rev-vdW-DF2 predicts that the elementary step PF₂* → PF* + F* at the Al/Ru-terminated (110) surface of RuAl has a stretched P-F bond length in the TS geometry (bond breaking) of 1.90 Å, a magnitude of the imaginary vibrational wavenumber at the saddle point, slab kept rigid of 86 1/cm, a net Bader charge of the adsorbate at the transition state of -0.68 e and a ZPE correction to the forward barrier of -0.03 eV.
r2SCAN+rVV10 in VASP predicts that Ta(NtBu)(NEt2)3 adsorbed on hydroxylated β-Ga2O3(010), with 5.8 terminal OH and 5.8 bridging OH per nm² (non-dissociative adsorption, θ = 0.49 nm⁻²) (remark: not checked against measurements; at best metastable, as a reacted form is lower in r2SCAN+rVV10) has an E_slab+ads − E_slab − E_ads,free of -1.50 eV.
r2SCAN ΔSCF on r2SCAN+rVV10 geometries predicts that an F atom (in F5W; bonded to W; F-W 1.83 Å; one of 2 alike) of reacted WF6 (split into F5W (on In and O) and F (on In)) on clean In₂O₃(111) (bixbyite, space group Ia-3) (adsorbed at a surface density of 0.56 × 10¹⁴ per cm²) (remark: not checked against measurements; other products may be lower; less sure, as electrons probably drifted into a level that the hole pulls down) has a chemical shift ΔEb of the fluorine 1s binding energy relative to fluorine bonded to tungsten in WF₆ vapour of -1.82 eV and a final-state contribution to the F 1s core-level shift relative to F bonded to W in gas-phase WF₆ of -1.22 eV.
RPBE//rev-vdW-DF2 gives iPr-amd adsorbed on Al-terminated Ni2Al3(10-11) (iPr-amd: N,N'-diisopropylacetamidinate) (remark: the same calculation in rev-vdW-DF2 missed its lab check) a formation energy E_f with respect to gaseous CH₄, NH₃ and H₂ of 7.21 eV.
r2SCAN+rVV10 predicts that layered hexagonal Al₀.₇₅Sc₀.₂₅N alloyed with Mg and Hf (2.08% and 2.08% of the cation sublattice, respectively), flat layers imposed (no applied stress, one SQS realization with cell contents Al₃₄Sc₁₂HfMgN₄₈) has an ECN(Al) of 4.5, an average bond distance of Al to its bonded neighbors of 1.969 Å, an ECN(Sc) of 4.9, an average bond distance of Sc to its bonded neighbors of 2.106 Å, an ECN(Mg) of 4.7 and an average bond distance of Mg to its bonded neighbors of 2.079 Å.
PBEsol ΔSCF on r2SCAN+rVV10 geometries gives a C atom (in C2H8NSi; bonded to 3 H and N; one of 2 alike) of reacted SiH3(NMe2) (split into C2H8NSi (on O) and H (on Si)) on surface of dried amorphous SiO₂, with exposed Si atoms under strain and 1.4 free OH per square nanometre (adsorbed at a surface density of 0.69 × 10¹⁴ per cm²) (remark: not checked against measurements; one small patch, and a learned potential made the glass; the surface is metastable, as it has a lower form; other products may be lower) a core-level C 1s binding-energy shift (relative to C bonded to 3 H and N in gaseous SiH3(NMe2)) of -0.23 eV.
r2SCAN on r2SCAN+rVV10 geometries predicts that the reaction As-As + HCl → As-Cl + H-As of one molecule with one As-As bond in a-As₂Se₃ (typical homopolar bond of 2.52 Å, target As with 2 Se and 1 As neighbours, departing As with 2 Se and 1 As making 93° and 106° with the bond) (remark: the same calculation in r2SCAN+rVV10 missed its lab check on reaction energies; a learned potential made the glass) has a reaction energy ΔE referenced to the isolated molecule and the bare glass, negative if favorable of 0.38 eV.
harmonic transition-state theory on rev-vdW-DF2 predicts that Ti(CH₃)Cl* → TiCl* + CH₃* on the Si/Ti-terminated C54-TiSi₂(131) surface, indexed with a < b < c (remark: this method missed its lab check on barriers; the surface itself rearranges) has a log10 of the rate constant of the forward reaction in s⁻¹ at 200 °C of -0.2, a log10 of the rate constant of the forward reaction in s⁻¹ at 300 °C of 2.2, a log10 of the rate constant of the forward reaction in s⁻¹ at 400 °C of 3.8 and a log10(k_rev/s⁻¹) at 300 °C, per site at unit coverages of 9.8.
r2SCAN+rVV10 gives the etch step SOCl2(g) → Cl (on 2 Hf) + SOCl (on 2 Hf and 1 O), with the surface's Hf-O parted (SOCl2 breaking its S-Cl bond) on clean (001) facet of m-HfO₂ (1.06 nm² supercell) (remark: not checked against measurements; the surface is metastable, as it has a lower form) an E_ads of the reactant prior to reaction (more negative = stronger binding) of -1.48 eV and a reaction energy with the separated reactants as the zero of energy of -3.38 eV.
LAK on r2SCAN geometries gives an O atom (neighbours Ga at 1.89 Å (which has 4 O), Zn at 1.97 Å (4 O), Zn at 2.06 Å (4 O), Zn at 2.08 Å (3 O); 2.61 Å from the defect) at an O vacancy holding one H (charge -1; as H on metal; the missing O was bonded to 2 Ga and 2 Zn; nearest metals Zn at 1.3 Å, Ga at 1.9 Å, Ga at 2.4 Å, Zn at 2.5 Å and Zn at 2.9 Å) in amorphous 1:1:4 indium-gallium-zinc oxide (remark: such values missed their lab check; a learned potential made the glass; metals trap two of the electrons, and in HSE06 such forms are almost never as stable as charge +1) a ¹⁷O quadrupole coupling constant (C_Q) of 2.36 MHz and an asymmetry ηQ of the quadrupole coupling tensor of 0.56.
r2SCAN on HSE06 geometries predicts that a N_O-F_O pair in θ-Al₂O₃ (charge +1, spin 1/2, on the O site with 3 Al at a mean 1.83 Å and the O site with 3 Al at a mean 1.79 Å, about C1 symmetry, nucleus: Al with 3 O at 1.75 to 1.79 Å and 1 N at 1.84 Å, 1.84 Å from the atom with the most spin) has a quadrupole coupling constant CQ(²⁷Al) of 5.05 MHz and an atomic spin population (Voronoi partitioning) of 0.001 electrons.
HSE06 predicts that the point defect K_Ga in wurtzite GaN (charge 0, spin 1, about Cs symmetry, nucleus: K with 5 N at 2.35 to 3.05 Å, part of the defect, 2.35 Å from the atom with the most spin) (remark: the isotropic part lacks core polarization) has a ³⁹K isotropic hyperfine coupling constant A_iso of 15.3 MHz and an anisotropic ³⁹K hyperfine constant b (A∥ = a + 2b) of 2.81 MHz.
PBEsol ΔSCF on r2SCAN+rVV10 geometries predicts that a surface Si atom (bonded to 3 C, and to O of the adsorbate; level with the adsorbate-free surface's top heavy atom) beside intact adsorbed acetic acid on non-passivated (112̄0) surface of 4H-SiC (adsorbed at a surface density of 0.93 × 10¹⁴ per cm²) (remark: at best metastable, as a reacted form is lower) has a Si 2p3/2 core-level binding energy (CLBE, from the surface's pre-adsorption vacuum level, aligned to one measured peak) of 105.54 eV and a Si 2p3/2 core-level shift with respect to the substrate line of -0.02 eV.
HSE06 predicts that the point defect Bi_Si in beta-N₄Si₃ (Q = -2, S = 1/2, point group ~Cs) has a net spin magnetization summed over all Bi sites of 0.49 electrons, a net spin magnetization summed over all N sites of 0.42 electrons and a net spin magnetization summed over all Si sites of 0.09 electrons.
optB88-vdW//rev-vdW-DF2 predicts that the reaction Ni(iPr-amd)2* → Ni(iPr-amd)* + iPr-amd* on Ni/Si-terminated NiSi(010) (axes b < a < c) (iPr-amd: N,N'-diisopropylacetamidinate) (remark: this method puts whole depositions too far uphill; the surface itself rearranges) has a ΔE_rxn (species adsorbed separately) of -2.57 eV.
rev-vdW-DF2 gives adsorbed CH₂CHNCH₂ on Al-terminated NiAl(100) (remark: this method missed its lab check) a chemisorption or physisorption energy (negative if bound) of -3.40 eV and a formation energy E_f with respect to gaseous CH₄, NH₃ and H₂ of 1.62 eV.
HSE06 ΔSCF on r2SCAN+rVV10 geometries predicts that a C atom (bonded to 3 H and C; one of 4 alike) of intact adsorbed SiH3(NiPr2) on clean (101)-oriented anatase-type TiO₂ surface (adsorbed at a surface density of 0.86 × 10¹⁴ per cm²) (remark: its lab check passed, but had no case like this) has a C 1s core-level binding energy (CLBE, from the surface's pre-adsorption vacuum level, aligned to one measured peak) of 290.14 eV.
LAK on r2SCAN geometries predicts that an In atom (bonded to 5 O; 3.69 Å from the defect) at interstitial H (charge +1; as a hydroxyl; nearest metals Ga at 2.4 Å, Ga at 2.6 Å, In at 2.8 Å, In at 3.1 Å and Zn at 3.3 Å) in amorphous InGaZnO₄ with a low mass density of 5.24 g cm⁻³ (remark: such values missed their lab check, which had only other elements; a learned potential made the glass; includes a lasting rearrangement of the glass) has a ¹¹⁵In NQCC (C_Q) of -234 MHz.
HSE06 on r2SCAN geometries gives P-site-doped AlP (F-43m) with 7.6×10²⁰ C atoms per cm³ (3.12% of that sublattice) (neutral dopants in a periodic supercell, undoped r2SCAN lattice parameters, without SOC) (remark: not checked against measurements) a penetration of the Fermi level into the valence band of the impurity-free host with as many holes in a uniform negative background of 0.139 eV.
GGA-PBEsol predicts that the band of the antisymmetric C-H stretch of CH3 bonded to N (the higher in wavenumber of 2 such; 3 modes per cell) at the reacting site after the step S-H* + Hf(NMe2)4 → S-Hf(NMe2)3* + HNMe2 on Ge(100)-(2×1), with one SH and one H on each dimer, and every SH on the same side of the row (1.3 nm² cell) (remark: not checked against measurements; the product may have lower forms; rough, from few k-points) has an IR intensity per cell summed over both in-plane directions of 46 km/mol.
r²SCAN gives an O atom (bonded to 2 Ga and 2 Zn; to 2 Ga and 1 Zn without the defect; 3.68 Å from the defect) at an O vacancy holding one H (charge -1; as H on metal; the missing O was bonded to 1 Ga and 3 Zn; nearest metals Ga at 1.6 Å, Zn at 1.8 Å, Zn at 2.1 Å, Zn at 2.7 Å and Ga at 3.2 Å) in amorphous Ga-Zn oxide (Ga:Zn = 1:5) (remark: such values missed their lab check; a learned potential made the glass; metals trap two of the electrons, and in HSE06 such forms are almost never as stable as charge +1) a ¹⁷O quadrupole coupling constant (C_Q) of -3.86 MHz and an asymmetry ηQ of the quadrupole coupling tensor of 0.64.
r2SCAN + a Boltzmann size-effect model predicts that Cu₂Lu (Imma) (single-crystalline, (101) top surface, I ∥ [111̄], specularity parameter p = 0 at all surfaces) (remark: not checked against measurements; its bulk resistivity comes from a calculation that missed its lab check) has a thin-film resistivity at 295 K and 5 nm thickness of 35.2 μΩ cm, a thin-film resistivity at 295 K and 10 nm thickness of 28.7 μΩ cm and a thin-film resistivity at 295 K and 20 nm thickness of 25.4 μΩ cm.
RPBE gives a single Pt adatom on Pt(111) at an N coverage of 0.25 ML (remark: the same calculation in r2SCAN+rVV10 missed its lab check on metal adatoms; the added element's arrangement is assumed) an adatom adsorption energy E_ads (gas-phase atom as zero, negative if bound) of -3.145 eV.
r2SCAN+rVV10//rev-vdW-DF2 gives the reaction IrCp(CO)2* → IrCp(CO)* + CO* on Ir(111) (remark: the same calculation in rev-vdW-DF2 missed its lab check; an adsorbate's ring lies on the surface, and has nearly left its metal) a transition-state energy relative to the adsorbed reactant of 0.30 eV.